| Formula | Symmetry | Case | Method | Remark | Result |
|---|---|---|---|---|---|
| LaMnF5 | C2/c | - | PBEsol+DMFT | not the ground state | largest long-lived d-shell local moment in the paramagnetic state 4.913 μB; largest instantaneous d-shell moment m_inst 4.922 μB |
| MoFe2 | #194 | (10-10) surface, 8.0 Å film | PBEsol+DMFT | - | largest long-lived d-shell local moment in the paramagnetic state 1.898 μB; largest instantaneous d-shell moment m_inst 2.431 μB; quasi-particle mass in units of the bare band mass 2.243 |
| V2Cu3O8 | #14 | - | PBEsol+DMFT | not the ground state | largest long-lived d-shell local moment in the paramagnetic state 0.877 μB; largest instantaneous d-shell moment m_inst 0.964 μB |
| Ga2AuRh4Mn | #123 | substitutional Al on the Ga site (Al_Ga) (next to 4 Au and 8 Rh), 1 in 8 | PBEsol+DMFT | - | largest long-lived d-shell local moment in the paramagnetic state 3.393 μB; largest instantaneous d-shell moment m_inst 3.604 μB |
| epsilon-FeSi | - | substitutional Ti on the Fe site (Ti_Fe), 25% Ti | PBEsol+DMFT | - | largest long-lived d-shell local moment in the paramagnetic state 0.246 μB; largest instantaneous d-shell moment m_inst 1.674 μB |
| CoGaGe | P4/nmm | Mn substituting for Co, 1 in 8 | PBEsol+DMFT | - | largest long-lived d-shell local moment in the paramagnetic state 0.442 μB; largest instantaneous d-shell moment m_inst 1.934 μB |
| Co2MnTi | #123 | - | PBEsol+DMFT | - | largest long-lived d-shell local moment in the paramagnetic state 3.421 μB; largest instantaneous d-shell moment m_inst 3.603 μB |
| AuCuO2 | #194 | (10-10) surface, 5.2 Å film | PBEsol+DMFT | - | largest long-lived d-shell local moment in the paramagnetic state 0.205 μB; largest instantaneous d-shell moment m_inst 0.847 μB; quasi-particle mass in units of the bare band mass 1.538 |
| Al2Au4Mn | #139 | neutral Mn interstitial (Mn_i), 28-atom cell | PBEsol+DMFT | - | largest long-lived d-shell local moment in the paramagnetic state 3.739 μB; largest instantaneous d-shell moment m_inst 3.832 μB |
| NiBaO3 | #186 | substitutional Cu on the Ni site (Cu_Ni), 1 in 6 | PBEsol+DMFT | - | largest long-lived d-shell local moment in the paramagnetic state 0.489 μB; largest instantaneous d-shell moment m_inst 1.190 μB |
| HfNb3V2N6 | P3m1 | - | PBEsol+DMFT | - | largest long-lived d-shell local moment in the paramagnetic state 0.175 μB; largest instantaneous d-shell moment m_inst 1.716 μB |
| CrTa2C3 | #164 | neutral Cr antisite on the Ta site (Cr_Ta) (site 1 of 3), 48-atom cell | PBEsol+DMFT | - | largest long-lived d-shell local moment in the paramagnetic state 1.787 μB; largest instantaneous d-shell moment m_inst 2.479 μB |
| ordered Hf0.5Ti0.5Mn2 | #216 | substitutional vanadium on the Ti site, 1 in 4 | PBEsol+DMFT | - | largest long-lived d-shell local moment in the paramagnetic state 0.928 μB; largest instantaneous d-shell moment m_inst 2.245 μB |
| AgPt9V2 | #123 | neutral Pt vacancy (Vac_Pt) (site 3 of 4), 24-atom cell | PBEsol+DMFT | - | largest long-lived d-shell local moment in the paramagnetic state 0.794 μB; largest instantaneous d-shell moment m_inst 2.005 μB |
| Al3VZr2 | #166 | neutral Al antisite on the Zr site (Al_Zr), 24-atom cell | PBEsol+DMFT | - | largest long-lived d-shell local moment in the paramagnetic state 0.832 μB; largest instantaneous d-shell moment m_inst 2.115 μB |
| CrLiBr4 | #10 | two-dimensional (2D) nanosheet, 2 layers | PBEsol+DMFT | - | largest long-lived d-shell local moment in the paramagnetic state 3.160 μB; largest instantaneous d-shell moment m_inst 3.331 μB |
| PtTiSc | #189 | - | PBEsol+DMFT | - | largest long-lived d-shell local moment in the paramagnetic state 0.186 μB; largest instantaneous d-shell moment m_inst 1.651 μB; quasi-particle mass in units of the bare band mass 1.142 |
| NiTa4P | #124 | (101) surface, 3.8 Å film | PBEsol+DMFT | - | largest long-lived d-shell local moment in the paramagnetic state 0.053 μB; largest instantaneous d-shell moment m_inst 1.056 μB; quasi-particle mass in units of the bare band mass 1.039 |
| Fe3Te8 | R-3 | Cr substituting for Fe, 1 in 9 | PBEsol+DMFT | - | largest long-lived d-shell local moment in the paramagnetic state 3.482 μB; largest instantaneous d-shell moment m_inst 3.687 μB |
| Mn2Ni2PdCu | I4/mmm | - | PBEsol+DMFT | - | largest long-lived d-shell local moment in the paramagnetic state 3.760 μB; largest instantaneous d-shell moment m_inst 3.875 μB |
| CuCo4Ta | #216 | neutral Co vacancy (V_Co), 24-atom cell | PBEsol+DMFT | - | largest long-lived d-shell local moment in the paramagnetic state 0.569 μB; largest instantaneous d-shell moment m_inst 1.532 μB |
| RuCoCu | P-3m1 | - | PBEsol+DMFT | - | largest long-lived d-shell local moment in the paramagnetic state 0.589 μB; largest instantaneous d-shell moment m_inst 1.608 μB; quasi-particle mass in units of the bare band mass 1.622 |
| Co10HfLa | #47 | neutral Co vacancy (V_Co) (site 2 of 5), 24-atom cell | PBEsol+DMFT | - | largest long-lived d-shell local moment in the paramagnetic state 0.928 μB; largest instantaneous d-shell moment m_inst 1.661 μB |
| Ru3Mo2W | #187 | neutral Mo antisite on the W site (Mo_W), 54-atom cell | PBEsol+DMFT | - | largest long-lived d-shell local moment in the paramagnetic state 0.102 μB; largest instantaneous d-shell moment m_inst 1.774 μB |
| AlB2-type TiB2 | #191 | substitutional Pb on the Ti site (Pb_Ti), 12.5% Pb | PBEsol+DMFT | - | largest long-lived d-shell local moment in the paramagnetic state 0.091 μB; largest instantaneous d-shell moment m_inst 1.563 μB |
| Co2NiSe4 | #12 | (010) surface, 5.3 Å film | PBEsol+DMFT | - | largest long-lived d-shell local moment in the paramagnetic state 0.538 μB; largest instantaneous d-shell moment m_inst 1.534 μB; quasi-particle mass in units of the bare band mass 1.750 |
| Sn4CoMn | #97 | - | PBEsol+DMFT | - | largest long-lived d-shell local moment in the paramagnetic state 2.261 μB; largest instantaneous d-shell moment m_inst 2.773 μB |
| CuSiO3 | #51 | substitutional Li on the Si site (Li_Si), 25% Li | PBEsol+DMFT | not the ground state | largest long-lived d-shell local moment in the paramagnetic state 1.003 μB; largest instantaneous d-shell moment m_inst 1.157 μB |
| Fe2Si | #164 | substitutional Cd on the Si site (Cd_Si), 1 in 12 | PBEsol+DMFT | - | largest long-lived d-shell local moment in the paramagnetic state 2.277 μB; largest instantaneous d-shell moment m_inst 2.558 μB |
| Co4Ca2Ge3P | #99 | substitutional Ni on the Co site (Ni_Co) (next to 2 Ge and 2 P), 12.5% Ni | PBEsol+DMFT | - | largest long-lived d-shell local moment in the paramagnetic state 0.323 μB; largest instantaneous d-shell moment m_inst 1.393 μB |
| Fe4ZrP2 | #136 | - | PBEsol+DMFT | - | largest long-lived d-shell local moment in the paramagnetic state 0.444 μB; largest instantaneous d-shell moment m_inst 1.782 μB |
| CrRbS2O8 | #147 | - | PBEsol+DMFT | - | largest long-lived d-shell local moment in the paramagnetic state 2.944 μB; largest instantaneous d-shell moment m_inst 3.076 μB |